r2SCAN ΔSCF on r2SCAN+rVV10 geometries run on dehydrated amorphous SiO2 surface exposing strained silicon atoms and bearing 1.4 free OH groups per square nanometer, C atom (bonded to N and 3 C; one of 2 alike) of intact adsorbed SiH2(NHtBu)2, surface coverage 0.69 nm⁻² (remark: not checked against measurements; one small patch, and a learned potential made the glass; the surface is metastable, as it has a lower form) finished: core-level C 1s binding-energy shift (relative to C bonded to N and 3 C in gaseous SiH2(NHtBu)2) = 1.02 eV, initial-state part of the C 1s shift (relative to C bonded to N and 3 C in gaseous SiH2(NHtBu)2) = 1.61 eV, final-state (screening) part of the C 1s shift (relative to C bonded to N and 3 C in gaseous SiH2(NHtBu)2) = -0.59 eV
HSE06 ΔSCF on r2SCAN+rVV10 geometries run on clean m-HfO2(001), C atom (bonded to H and 2 O, and to O of the surface) of intact adsorbed HCOOH, surface coverage 0.95 nm⁻² (remark: not checked against measurements; the surface is metastable, as it has a lower form; at best metastable, as a reacted form is lower; a bond of the surface opens) finished: C 1s BE relative to that of C coordinated to H and 2 O in HCOOH vapor = -0.56 eV